DFT results

## Rb3NbPo2Se2 [Fmm2, #42]
r2SCAN+rVV10 results
hole effective mass along [010]: 0.52 m_e
effective mass of holes in the c direction: 0.87 m_e
hole effective mass along the a axis: 5.4 m_e

## Ba2U2O7 [Imma]
r2SCAN+U results
computed band-gap energy: 2.18 eV

## MgCr3Pd12 intermetallic [P4/mmm, #123]
r2SCAN meta-GGA results
stiffness coefficient c11: 201 GPa
stiffness coefficient c12: 142 GPa
stiffness coefficient c13: 142 GPa
stiffness coefficient c33: 198 GPa
stiffness coefficient c44: 83.5 GPa
stiffness coefficient c66: 80.5 GPa

## Ag2TcBr4F2 [P-1, #2]
r2SCAN+rVV10 results
NN Tc–F separation: 1.91 Å
NN Tc–Br separation: 2.53 Å
NN Ag–Br separation: 2.70 Å

## LaCu2Zn4 [I4/mmm]
r2SCAN meta-GGA results
principal component of the electric field gradient at the lanthanum site: -3.12 ×10²¹ V/m²
(V_xx − V_yy)/V_zz at the La site: 0.00
La NQCC (absolute value): 15.5 MHz
highest nuclear quadrupole resonance frequency of lanthanum: 3.33 MHz
principal component of the electric field gradient at the copper site: -1.83 ×10²¹ V/m²
(V_xx − V_yy)/V_zz at the Cu site: 0.00

## EuPb intermetallic [P4/mmm, #123]
r2SCAN meta-GGA results
Re(ε) at 633 nm: -3.6
ε_2 at 633 nm: 16

## LiPuBr5 (lithium plutonium bromide) [C2/c, #15]
r2SCAN+U results
magnitude of the Pu spin magnetic moment with spin-orbit coupling: 3.84 μB
net spin moment μ_S from a spin-orbit calculation: 3.87 μB per formula unit

## CaAu2 intermetallic [P6_3/mmc, #194]
r2SCAN meta-GGA results
Im ε_inter at ħω = 3 eV: 9.2
Im ε_inter at ħω = 5 eV: 4.7

## La2Ni2Al intermetallic [Cmmm, #65]
r2SCAN meta-GGA results
Ni NQCC (absolute value): 23.6 MHz
highest nuclear quadrupole resonance frequency of nickel: 12.8 MHz
principal component of the electric field gradient at the aluminum site: -2.09 ×10²¹ V/m²
(V_xx − V_yy)/V_zz at the Al site: 0.17
Al NQCC (absolute value): 7.42 MHz
highest nuclear quadrupole resonance frequency of aluminum: 2.21 MHz

## KYZnBr6 (potassium yttrium zinc bromide) [P-31c, #163]
r2SCAN+rVV10 results
electron effective mass for density of states calculations: 1.8 m_e
effective density of states in the conduction band at 300 K: 6.3e+19 per cm³
energy difference between the first and second conduction bands: 0.00 eV
effective hole mass: 5.2 m_e
m_dh*: 8.8 m_e
valence band effective density of states N_v at 300 K: 6.6e+20 per cm³

## C11H16ClN5O2 [Cc, #9]
r2SCAN+rVV10 results
average C Bader charge: 0.74 e
average H Bader charge: 0.05 e
average O Bader charge: -1.12 e
average N Bader charge: -1.28 e
average Cl Bader charge: -0.23 e

## LaZrSbO6 [P312, #149]
r2SCAN meta-GGA results
V/N: 14.5 Å^3/atom